formula & system & functional & remark & log10 of the uptake rate on Ru(0001) over that on SiOCH (150 °C) & log10 of the uptake rate on Ru(0001) over that on SiOCH (250 °C) & log10 of the uptake rate on Ru(0001) over that on SiOCH (350 °C) \\
\hline
bare Ru(0001) vs. methylated amorphous SiO2 standing in for SiOCH, σ(Si-CH3) = 2.8 nm⁻², σ(OH) = 1.4 nm⁻² & initial uptake of (ethylcyclopentadienyl)(pyrrolyl)ruthenium after the inhibitor acetylacetone (enol) (100 Pa; a full layer wherever it stays), precursor pressure at the surface 10 Pa & transition-state theory on optB88-vdW//r²SCAN+rVV10 (no better than guessing on published processes) & r2SCAN+rVV10 missed its lab check on sticking probabilities; first steps on ideal surfaces, not a film's selectivity; one patch of a glass that a learned potential made; the slab may have a lower form; this approach missed its lab check on selectivity; uptake on Ru(0001) is rough & -6.3 & -6.0 & -5.8 \\